Calculated properties

DFT-r2SCAN run on P-for-Ru substitution at the CSL interface of RuAl(110) and 3C-SiC(111) (Si-terminated), 1 solute per 1.64 nm², 13:20 surface unit cell match, twist angle 16.1°, SiC strain 0.8% and -1.3% (remark: not checked against measurements; an idealized interface, with no sites tried inside the SiC; the host has moments that may be an artifact) finished: free-surface segregation energy from a substitutional site in bulk RuAl (negative if bound), solute on the RuAl fracture surface = -2.12 eV
DFT-r2SCAN run on Cl incorporated on an interfacial Al lattice site in a commensurate RuAl(110)/Ti(0001) heterostructure, areal solute density 1/1.26 nm⁻², commensurate 10:18 surface cells, θ = 5.3°, ε(Ti) = -2.2%, -4.2% (remark: not checked against measurements; an idealized interface, with no sites tried inside the Ti; the conductor would break within itself first) finished: free-surface segregation energy from a substitutional site in bulk RuAl (negative if bound), solute on the RuAl fracture surface = -3.76 eV